{"formula": "HfB2 (hafnium boride)", "sg": "#191", "case": "Sc in solid solution, chemical potentials bounded by the elemental phases or spontaneous vacancy formation, competing compounds not considered", "xc": "PBEsol on r2SCAN geometries", "remark": "the same calculation in r2SCAN missed its lab check; may not be converged with the cell's size; this route is in doubt", "equilibrium activation energy Q for diffusion via Hf vacancies in the Hf-rich limit, measured from its lowest-energy site [eV]": 11.85, "activation energy for Hf-vacancy-mediated diffusion at equilibrium under B-rich conditions, referenced to the most stable site [eV]": 8.61}